Calculated properties

PBEsol on HSE06 geometries run on a-Al₂O₃/a-InGa₃Zn₂O₈ stack, O vacancy with added NH (charge 0; 0.6 Å into the amorphous Al2O3 from the interface; nearest its centre are H at 0.5 Å, N at 0.5 Å and Al at 2.0 Å) in a stack (remark: atoms' shifts narrowly missed their lab check; one small model of the interface; includes a wider rearrangement of the stack) finished: defect-induced initial-state O 1s binding-energy shift for one atom 2.8 Å from the defect center (2nd highest value among 3 site types at that distance) = -0.04 eV, initial-state contribution to the defect-induced O 1s binding-energy shift ΔEB of an individual atom 2.8 Å from the defect center (algebraically largest of 3 distinct shifts at that distance) = 0.11 eV, defect-induced initial-state Al 2p CLS of a single atom at 2.9 Å from the centre of the defect = -0.49 eV, initial-state contribution to the defect-induced O 1s binding-energy shift ΔEB of an individual atom 3.0 Å from the defect center (algebraically lower of 2 distinct shifts at that distance) = -0.07 eV, initial-state contribution to the defect-induced O 1s binding-energy shift ΔEB of an individual atom 3.0 Å from the defect center (algebraically higher of 2 distinct shifts at that distance) = 0.13 eV, defect-induced initial-state In 3d CLS of a single atom at 3.0 Å from the centre of the defect = 0.01 eV
PBEsol on HSE06+D3(BJ) geometries run on single-layer MoS₂ with an amorphous Al₂O₃ overlayer, S on O's site (charge +2; 0.6 Å into the amorphous Al2O3 from the interface; nearest its centre are S at 0.0 Å, S at 2.0 Å and Al at 2.4 Å) in a stack (remark: atoms' shifts narrowly missed their lab check; one small model of the interface; includes a wider rearrangement of the stack; atoms move off their sites) finished: defect-induced initial-state O 1s CLS of a single atom at 3.2 Å from the centre of the defect = 0.67 eV, defect-induced initial-state Al 2p CLS of a single atom at 3.2 Å from the centre of the defect = 1.10 eV, defect-induced initial-state O 1s CLS of a single atom at 3.3 Å from the centre of the defect = 1.08 eV, defect-induced initial-state S 2p CLS of a single atom at 3.5 Å from the centre of the defect = 0.48 eV, defect-induced initial-state O 1s CLS of a single atom at 3.5 Å from the centre of the defect = 0.68 eV, defect-induced initial-state S 2p CLS of a single atom at 3.6 Å from the centre of the defect = 0.51 eV
PBEsol on HSE06 geometries run on a-SiO₂ on a-InGaZnO₄ (model 2), O vacancy with added 2 F (charge 0; 5.3 Å into the amorphous SiO2 from the interface; nearest its centre are O at 1.4 Å, Si at 1.9 Å and O at 2.0 Å) in a stack (remark: atoms' shifts narrowly missed their lab check; one small model of the interface) finished: defect-induced initial-state O 1s CLS of a single atom at 4.4 Å from the centre of the defect = 0.08 eV, defect-induced initial-state O 1s CLS of a single atom at 4.7 Å from the centre of the defect = 0.11 eV, defect-induced initial-state Si 2p CLS of a single atom at 5.1 Å from the centre of the defect = 0.13 eV, defect-induced initial-state O 1s CLS of a single atom at 5.6 Å from the centre of the defect = -0.25 eV, defect-induced initial-state O 1s CLS of a single atom at 5.9 Å from the centre of the defect = 0.05 eV, defect-induced initial-state O 1s CLS of a single atom at 6.0 Å from the centre of the defect = 0.04 eV
PBEsol on HSE06 geometries run on amorphous HfO2 on amorphous InGaZnO4, O vacancy with added 2 H (charge +4; 5.5 Å into the amorphous InGaZnO4 from the interface; nearest its centre are H at 1.5 Å, O at 1.9 Å and Ga at 1.9 Å) in a stack (remark: atoms' shifts narrowly missed their lab check; one small model of the interface; includes a wider rearrangement of the stack; atoms move off their sites; the passivant doesn't stay bonded at the defect) finished: defect-induced initial-state O 1s CLS of a single atom at 1.9 Å from the centre of the defect = 1.05 eV, defect-induced initial-state Ga 2p CLS of a single atom at 1.9 Å from the centre of the defect = 0.48 eV, initial-state contribution to the defect-induced O 1s binding-energy shift ΔEB of an individual atom 2.3 Å from the defect center (algebraically lower of 2 distinct shifts at that distance) = 0.31 eV, initial-state contribution to the defect-induced O 1s binding-energy shift ΔEB of an individual atom 2.3 Å from the defect center (algebraically higher of 2 distinct shifts at that distance) = 1.05 eV, defect-induced initial-state O 1s CLS of a single atom at 2.4 Å from the centre of the defect = 0.96 eV, defect-induced initial-state Ga 2p CLS of a single atom at 2.4 Å from the centre of the defect = 0.79 eV
PBEsol on HSE06 geometries run on a-HfO₂/a-SiO₂ stack, O vacancy with added H (charge +3; 0.9 Å into the amorphous HfO2 from the interface; nearest its centre are H at 0.0 Å, O at 1.0 Å and O at 2.3 Å) in a stack (remark: atoms' shifts narrowly missed their lab check; one small model of the interface; includes a wider rearrangement of the stack; atoms move off their sites; the passivant doesn't stay bonded at the defect) finished: initial-state contribution to the defect-induced O 1s binding-energy shift ΔEB of an individual atom 3.6 Å from the defect center (algebraically lower of 2 distinct shifts at that distance) = 0.46 eV, initial-state contribution to the defect-induced O 1s binding-energy shift ΔEB of an individual atom 3.6 Å from the defect center (algebraically higher of 2 distinct shifts at that distance) = 0.54 eV, defect-induced initial-state O 1s CLS of a single atom at 3.7 Å from the centre of the defect = 0.60 eV, defect-induced initial-state O 1s CLS of a single atom at 3.9 Å from the centre of the defect = 0.53 eV
PBEsol on HSE06 geometries run on a-Al₂O₃/a-InGaZnO₄ stack, O vacancy with added N (charge +5; 3.5 Å into the amorphous InGaZnO4 from the interface; nearest its centre are N at 0.0 Å, O at 1.2 Å and O at 1.2 Å) in a stack (remark: atoms' shifts narrowly missed their lab check; one small model of the interface; includes a wider rearrangement of the stack; an unsure alignment; atoms move off their sites; the defect has rebonded away from its first site) finished: initial-state contribution to the defect-induced O 1s binding-energy shift ΔEB of an individual atom 1.2 Å from the defect center (algebraically lower of 2 distinct shifts at that distance) = 3.94 eV, initial-state contribution to the defect-induced O 1s binding-energy shift ΔEB of an individual atom 1.2 Å from the defect center (algebraically higher of 2 distinct shifts at that distance) = 4.30 eV, defect-induced initial-state Ga 2p CLS of a single atom at 2.1 Å from the centre of the defect = 1.09 eV, defect-induced initial-state O 1s CLS of a single atom at 2.9 Å from the centre of the defect = 0.81 eV, defect-induced initial-state O 1s CLS of a single atom at 3.0 Å from the centre of the defect = 0.81 eV, defect-induced initial-state O 1s CLS of a single atom at 3.1 Å from the centre of the defect = 0.82 eV
PBEsol on HSE06 geometries run on SiO2 on GaN(1-100), Ga dangling bond (backed by three N) (charge 0; spin moment 1 μB; 0.6 Å into the GaN from the interface; nearest its centre are Ga at 0.0 Å, N at 2.0 Å and N at 2.0 Å) in a stack (remark: atoms' shifts narrowly missed their lab check; one small model of the interface) finished: mean initial-state O 1s core-level shift (CLS) in binding energy due to the defect for 2 atoms at 3.2 Å from its centre = 0.07 eV, defect-induced initial-state N 1s CLS of a single atom at 3.2 Å from the centre of the defect = -0.01 eV, mean initial-state Ga 2p core-level shift (CLS) in binding energy due to the defect for 3 atoms at 3.3 Å from its centre = 0.03 eV, defect-induced initial-state O 1s CLS of a single atom at 3.3 Å from the centre of the defect = 0.12 eV
PBEsol on HSE06 geometries run on a-Al₂O₃/a-SiO₂ stack, O vacancy (charge 0; 5.2 Å into the amorphous Al2O3 from the interface; nearest its centre are Al at 1.9 Å, Al at 2.1 Å and Al at 2.1 Å) in a stack (remark: atoms' shifts narrowly missed their lab check; one small model of the interface) finished: initial-state contribution to the defect-induced O 1s binding-energy shift ΔEB of an individual atom 2.6 Å from the defect center (algebraically higher of 2 distinct shifts at that distance) = 0.28 eV, defect-induced O 1s BE shift without final-state effects (one atom 2.7 Å from the defect center, 3rd highest signed value of the 3 site types there) = -0.17 eV, defect-induced initial-state O 1s binding-energy shift for one atom 2.7 Å from the defect center (2nd highest value among 3 site types at that distance) = 0.03 eV, initial-state contribution to the defect-induced O 1s binding-energy shift ΔEB of an individual atom 2.7 Å from the defect center (algebraically largest of 3 distinct shifts at that distance) = 0.21 eV, defect-induced initial-state O 1s CLS of a single atom at 2.9 Å from the centre of the defect = -0.01 eV, defect-induced initial-state O 1s CLS of a single atom at 3.0 Å from the centre of the defect = 0.22 eV